Simulation summary

Task: estimate the r2SCAN result for an O atom (bonded to 2 In, 1 Ga and 1 Zn at 2.00 to 2.45 Å) in a-InGaZnO₄ obtained at a quenching rate of 270 K ps⁻¹ (quenched structure 8, no defects) (remark: such values missed their lab check; a learned potential made the glass).
Answer: ¹⁷O quadrupolar coupling constant C_Q 2.71 MHz and EFG asymmetry parameter η 0.68